First-principles data

Calculations on Ba2Sr2Bi2Se (I4/mmm, no. 139) with r2SCAN+rVV10 (remark: without LO-TO splitting) yield a highest zone-center phonon of 261 cm⁻¹. With r²SCAN, we obtain for CaY2PtO6 (P21/c) (remark: without LO-TO splitting) a highest zone-center phonon of 666 cm⁻¹. With r2SCAN+rVV10, we obtain for Ba2InSbS5 (Cmc21, no. 36) (remark: has imaginary modes; without LO-TO splitting) a highest zone-center phonon of 342 cm⁻¹. Calculations on RbMg4Sb3 (P4/mmm, no. 123) with r2SCAN+rVV10 (remark: without LO-TO splitting) yield a highest zone-center phonon of 280 cm⁻¹. With r²SCAN, we obtain for NASICON-type CaHf4(PO4)6 (remark: without LO-TO splitting) a highest zone-center phonon of 1243 cm⁻¹. With r²SCAN, we obtain for AgMgPt2O6 (Cmmm) (remark: without LO-TO splitting) a highest zone-center phonon of 697 cm⁻¹. Calculations on Ba4Ru3O10 (Cmce, no. 64) with r²SCAN (remark: without LO-TO splitting) yield a highest zone-center phonon of 705 cm⁻¹. With r2SCAN+rVV10, we obtain for AgTeS2 (Pmn21, no. 31) (remark: has imaginary modes; without LO-TO splitting) a highest zone-center phonon of 386 cm⁻¹. Calculations on Ag4MgO6 (R-3m, no. 166) with r²SCAN (remark: has imaginary modes; without LO-TO splitting) yield a highest zone-center phonon of 584 cm⁻¹. Calculations on Sb2Se2S (R-3m, no. 166) with r2SCAN+rVV10 (remark: without LO-TO splitting) yield a highest zone-center phonon of 225 cm⁻¹. Calculations on merwinite (Ca3MgSi2O8) with r²SCAN (remark: without LO-TO splitting) yield a highest zone-center phonon of 1074 cm⁻¹. Calculations on BaYBSe4 (P21/m) with r2SCAN+rVV10 (remark: has imaginary modes; without LO-TO splitting) yield a highest zone-center phonon of 573 cm⁻¹. Calculations on MnZrSnO6 (P42nm) with r2SCAN+U (remark: without LO-TO splitting) yield a highest zone-center phonon of 778 cm⁻¹. Calculations on EuSnTeO6 (P312, no. 149) with r²SCAN (remark: without LO-TO splitting) yield a highest zone-center phonon of 613 cm⁻¹. With r²SCAN, we obtain for Zn2Ge3O8 (C2/m, no. 12) (remark: without LO-TO splitting) a highest zone-center phonon of 770 cm⁻¹. With r²SCAN, we obtain for Cu7Ag (P4/mmm, no. 123) (remark: without LO-TO splitting) a highest zone-center phonon of 241 cm⁻¹. Calculations on Na2Ti4O9 (C2/m, no. 12) with r²SCAN (remark: has imaginary modes; without LO-TO splitting) yield a highest zone-center phonon of 942 cm⁻¹. Calculations on MgNiSiO4 (Pnma) with r2SCAN+U (remark: without LO-TO splitting) yield a highest zone-center phonon of 964 cm⁻¹. With r2SCAN+rVV10, we obtain for BaAu2SnS4 (C2221) (remark: without LO-TO splitting) a highest zone-center phonon of 352 cm⁻¹. Calculations on CaBi2O6 (P-31m, no. 162) with r²SCAN (remark: without LO-TO splitting) yield a highest zone-center phonon of 578 cm⁻¹. Calculations on BaNiIrO6 (P312, no. 149) with r2SCAN+U (remark: without LO-TO splitting) yield a highest zone-center phonon of 717 cm⁻¹. Calculations on Ag2Cr3SbS8 (R-3m, no. 166) with r²SCAN (remark: without LO-TO splitting) yield a highest zone-center phonon of 378 cm⁻¹. Calculations on CaAg (Cmcm, no. 63) with r²SCAN (remark: without LO-TO splitting) yield a highest zone-center phonon of 178 cm⁻¹. Calculations on ZnNiPtO4 (Imma, no. 74) with r2SCAN+U (remark: without LO-TO splitting) yield a highest zone-center phonon of 637 cm⁻¹.